compound  space group  system  lab value  theory  remark  result
calcite calcium carbonate  -  -  bulk modulus = 76.8 GPa (calcite, isotropic polycrystalline average)  r²SCAN  -  bulk elastic modulus 83 GPa
LuMnF6  I4/mmm  -  -  r²SCAN+U  not an altermagnet  maximum spin polarization of the current over all directions 0.00 %; largest altermagnetic band splitting 0.00 eV; average altermagnetic (AM) splitting of opposite-spin bands 0.000 eV
CsCl-type RuSi  Pm-3m  (210) surface  -  r²SCAN  -  work function Φ 4.72 eV
CsGeS₄Sc  I222, No. 23  -  -  r²SCAN+rVV10  -  net magnetic moment μ 0.00 μB per atom
Li2NiMo3N6  P63/mcm  double counting: fixed, bands: r2scan, kelvin: 600  -  r²SCAN+DMFT at 600 K with a fixed double counting, paramagnetic  -  DMFT spectral gap in the paramagnetic state 0.0 eV; m*/m_DFT from DMFT 1.50; Sommerfeld constant per formula unit calculated within DMFT 5.2 mJ/(mol K²); largest dynamically screened local magnetic moment along a single axis in the paramagnetic phase (DMFT) 0.40 μ_B; largest DMFT instantaneous on-site magnetic moment (z component) 1.66 μ_B
calcium mercury oxide CaHg₂O₃  P6₃/mcm, No. 193  -  -  r²SCAN  -  E_f -1.24 eV atom⁻¹
RuV2O7  Pa-3  -  -  r²SCAN+rVV10  -  net magnetic moment μ 0.20 μB per atom
Ir3WO8  Immm  -  -  r²SCAN  -  bulk elastic modulus 285 GPa
Cu2VO3  C2/m  -  -  r²SCAN+U  -  E_f -1.48 eV atom⁻¹
Mg3B2N4  Immm  -  -  r²SCAN  -  average volume per atom 10.1 Å³/atom
lithium rhodium hydride Li₄RhH₄  I4/m, No. 87  -  -  r²SCAN  -  shear modulus 29 GPa; tensile modulus 71 GPa
B₂C₂Mg  Cmce, No. 64  -  -  diffusion Monte Carlo on cohesion (with LDA's fixed nodes)  -  DMC atomization energy per atom 5.96 eV atom⁻¹